Computed values

When Er at the Ca position in K2Ca6Si4O15 in P2/c, #13 (4g site at (0.49, 0.23, 0.42), under growth conditions most favorable to the defect) is calculated with r²SCAN with HSE06 band edges, the formation energy with Fermi level in mid gap is -0.18 eV.
When a native Se interstitial in Zn2TeSe in R3m, #160 (in the growth environment that most promotes this defect) is calculated with r²SCAN+rVV10 with HSE06 band edges, the formation energy with Fermi level in mid gap is 2.38 eV.
When interstitial O in InVO4 in Cmcm (in the growth that favours it most) is calculated with r²SCAN with HSE06 band edges, the formation energy with Fermi level in mid gap is 2.75 eV.
When Ba vacancy in BaCa2(CO3)2F2 in Cmcm (in the growth that favours it most) is calculated with r²SCAN with HSE06 band edges (remark: further charges may be stable), the formation energy with Fermi level in mid gap is 0.23 eV.
When Al on In's site in Cu2InAlS4 in I-4 (in the growth that favours it most) is calculated with r²SCAN with HSE06 band edges, the formation energy with Fermi level in mid gap is 0.06 eV.
When a native Mg interstitial in norsethite BaMg(CO3)2 in R-3c, #167 (in the growth environment that most promotes this defect) is calculated with r²SCAN with HSE06 band edges (remark: further charges may be stable), the formation energy with Fermi level in mid gap is 4.17 eV.
When a native Bi interstitial in BiScS3 in P2_1/m, #11 (in the growth environment that most promotes this defect) is calculated with r²SCAN+rVV10 with HSE06 band edges (remark: further charges may be stable), the formation energy with Fermi level in mid gap is 0.44 eV.
When Cl at the S position in RbDyS2 in R-3m, #166 (in the growth environment that most promotes this defect) is calculated with r²SCAN+rVV10 with HSE06 band edges, the formation energy with Fermi level in mid gap is -0.33 eV.
When an Y monovacancy in YBiSe3 in P2_1/m, #11 (in the growth environment that most promotes this defect) is calculated with r²SCAN+rVV10 with HSE06 band edges (remark: further charges may be stable), the formation energy with Fermi level in mid gap is 1.14 eV.
When Cl at the O position in PtO2N2 in R-3m, #166 (at the chemical potentials of the host's decomposition phases) is calculated with r²SCAN+rVV10 with HSE06 band edges (remark: further charges may be stable), the formation energy with Fermi level in mid gap is 1.99 eV.
We ran r²SCAN with HSE06 band edges on Co at the Mg position in Mg4HgS5 in R3m, #160 (3a site, fractional coordinates 0, 0, 0, growth limit where the defect forms most readily) and found that its formation energy with Fermi level in mid gap is 0.31 eV.
When Sn at the Sb position in α-MgAgSb (in the growth environment that most promotes this defect) is calculated with r²SCAN with HSE06 band edges, the formation energy with Fermi level in mid gap is 0.70 eV.
When Pm at the Ca position in Ca5Ge3O11 in P-1, #2 (2i site at (0.29, 0.7, 0.0), under the growth conditions most favorable for the defect) is calculated with r²SCAN with HSE06 band edges (remark: further charges may be stable), the formation energy with Fermi level in mid gap is -0.92 eV.
We ran r²SCAN with HSE06 band edges on Mg at the Al position in Ga2Al2As2O9 in Pbam, #55 (in the growth environment that most promotes this defect) (remark: further charges may be stable) and found that its formation energy with Fermi level in mid gap is 0.47 eV.
When Mg on La's site in La2ZnPtO6 in P21/c (in the growth that favours it most) is calculated with r²SCAN with HSE06 band edges (remark: further charges may be stable), the formation energy with Fermi level in mid gap is 1.46 eV.
We ran r²SCAN with HSE06 band edges on N at the O position in La2O2(O2) in C2/m, #12 (Wyckoff position 4i (0.43, 0, 0.57), chemical potentials set by the decomposition products) and found that its formation energy with Fermi level in mid gap is 3.39 eV.
We ran r²SCAN+rVV10 with HSE06 band edges on O on Se's site in PdSe2 in P21/c (in the growth that favours it most) and found that its formation energy with Fermi level in mid gap is 1.06 eV.
When a substitutional Ga atom in alpha-Ge (in the growth environment that most promotes this defect) is calculated with r²SCAN with HSE06 band edges, the formation energy with Fermi level in mid gap is -0.20 eV.
When a Bi monovacancy in Bi2PdZrO6 in C2, #5 (in the growth environment that most promotes this defect) is calculated with r²SCAN with HSE06 band edges (remark: further charges may be stable), the formation energy with Fermi level in mid gap is 0.47 eV.
We ran r²SCAN with HSE06 band edges on In at the Hg position in Cu2HgO4 in I4_1/a, #88 (at the chemical potentials of the host's decomposition phases) (remark: further charges may be stable) and found that its formation energy with Fermi level in mid gap is -0.54 eV.
We ran r²SCAN with HSE06 band edges on a H monovacancy in Ba2YHO3 in P4/nmm, #129 (in the growth environment that most promotes this defect) and found that its formation energy with Fermi level in mid gap is -0.78 eV.
We ran r²SCAN+rVV10 with HSE06 band edges on Er at the Bi position in BiInS3 in P2_1/m, #11 (in the growth environment that most promotes this defect) (remark: further charges may be stable) and found that its formation energy with Fermi level in mid gap is 0.17 eV.
We ran r²SCAN+rVV10 with HSE06 band edges on F at the Se position in Ge3SeS2 in P2_1/m, #11 (in the growth environment that most promotes this defect) and found that its formation energy with Fermi level in mid gap is 1.00 eV.
We ran r²SCAN with HSE06 band edges on Zn on S's site in 6H-ZnS in P63mc (site 2b at 1/3 2/3 0.96, in the growth that favours it most) (remark: further charges may be stable) and found that its formation energy with Fermi level in mid gap is 2.84 eV.